Calculated properties

the Boltzmann equation for a metal (on r2SCAN's electron-phonon coupling, with PBEsol's spin-orbit correction) predicts that TaW₃ (Fm-3m) has an electronic mean free path ℓ at T = 300 K from r²SCAN, with any spin–orbit coupling correction included of 23.2 nm, a ρph(300 K) of 5.05 uOhm cm, an electrical resistivity of a square nanowire 8 nm wide at 300 K (r2SCAN, with any SOC correction) of 21.3 uOhm cm, a Drude relaxation time at 300 K (r2SCAN, with any spin-orbit correction) of 22.2 fs, a resistivity anisotropy ρ_max/ρ_min (r2SCAN, with any spin-orbit correction) of 1.00 and a lowest principal value of ρe-ph at 300 K from r2SCAN with any correction for spin-orbit interaction of 5.05 uOhm cm.

phonons alone in r2SCAN, at 300 K gives Na₂PdH₂ (I4/mmm) an electronic mean free path ℓ at T = 300 K from r²SCAN, with any spin–orbit coupling correction included of 22.9 nm and a resistivity due to phonon scattering at 300 K, calculated with the r2SCAN functional and any correction for spin-orbit interaction of 39.69 uOhm cm.

the Boltzmann equation for a metal (on r2SCAN's electron-phonon coupling, with PBEsol's spin-orbit correction) predicts that Ti₃TaGe₂C₂ (P3m1) has an electronic mean free path ℓ at T = 300 K from r²SCAN, with any spin–orbit coupling correction included of 7.1 nm, a resistivity due to phonon scattering at 300 K, calculated with the r2SCAN functional and any correction for spin-orbit interaction of 19.02 uOhm cm, an electrical resistivity of a square nanowire 8 nm wide at 300 K (r2SCAN, with any SOC correction) of 25.7 uOhm cm, a Drude transport lifetime τtr at T = 300 K of 11.19 fs, a resistivity anisotropy ρ_max/ρ_min (r2SCAN, with any spin-orbit correction) of 2.02 and a lowest principal value of ρe-ph at 300 K from r2SCAN with any correction for spin-orbit interaction of 15.81 uOhm cm.

the Boltzmann equation for a metal (on r2SCAN's electron-phonon coupling, with PBEsol's spin-orbit correction) predicts that 312 MAX phase Ti₃SnC₂ has an electronic mean free path ℓ at T = 300 K from r²SCAN, with any spin–orbit coupling correction included of 11.3 nm, a resistivity due to phonon scattering at 300 K, calculated with the r2SCAN functional and any correction for spin-orbit interaction of 15.81 uOhm cm, an electrical resistivity of a square nanowire 8 nm wide at 300 K (r2SCAN, with any SOC correction) of 28.9 uOhm cm, a Drude relaxation time at 300 K (r2SCAN, with any spin-orbit correction) of 19.7 fs, a ratio of the largest to the smallest principal resistivity of 1.63 and a smallest principal value of the phonon-limited resistivity tensor at 300 K of 13.77 uOhm cm.

phonons alone in r2SCAN, at 300 K gives YRhAl (Pnma) an electronic mean free path ℓ at T = 300 K from r²SCAN, with any spin–orbit coupling correction included of 4.3 nm and a resistivity due to phonon scattering at 300 K, calculated with the r2SCAN functional and any correction for spin-orbit interaction of 45.39 uOhm cm.

the Boltzmann equation for a metal (on r2SCAN's electron-phonon coupling, with PBEsol's spin-orbit correction) predicts that TaMo₇ (P4/mmm) has an electronic mean free path ℓ at T = 300 K from r²SCAN, with any spin–orbit coupling correction included of 15.4 nm, a resistivity due to phonon scattering at 300 K, calculated with the r2SCAN functional and any correction for spin-orbit interaction of 7.69 uOhm cm, an electrical resistivity of a square nanowire 8 nm wide at 300 K (r2SCAN, with any SOC correction) of 20.8 uOhm cm, a Drude transport lifetime τtr at T = 300 K of 16.9 fs, a resistivity anisotropy ρ_max/ρ_min (r2SCAN, with any spin-orbit correction) of 1.03 and a lowest principal value of ρe-ph at 300 K from r2SCAN with any correction for spin-orbit interaction of 7.62 uOhm cm.

phonons alone in r2SCAN, at 300 K predicts that Tc₃Al₂ (P4/nmm) has an electronic mean free path ℓ at T = 300 K from r²SCAN, with any spin–orbit coupling correction included of 9.1 nm and a ρph(300 K) of 22.11 uOhm cm.

phonons alone in r2SCAN, at 300 K predicts that Rh₃CuZn₄ (I4/mmm) has an electronic mean free path ℓ at T = 300 K from r²SCAN, with any spin–orbit coupling correction included of 26.6 nm and a resistivity due to phonon scattering at 300 K, calculated with the r2SCAN functional and any correction for spin-orbit interaction of 5.17 uOhm cm.